## low-density amorphous InGaZnO4 (5.53 g/cm³), O atom (bonded to 3 In and 1 Ga; to 2 In and 1 Ga without the defect; 2.46 Å from the defect) at an O vacancy (charge 0; the missing O was bonded to 1 In and 2 Ga; nearest metals Ga at 1.5 Å, In at 1.7 Å, Ga at 2.5 Å, Zn at 3.3 Å and In at 3.4 Å)
HSE06 on r²SCAN geometries results
remark: such values missed their lab check; a learned potential made the glass
¹⁷O quadrupolar coupling constant C_Q: -2.30 MHz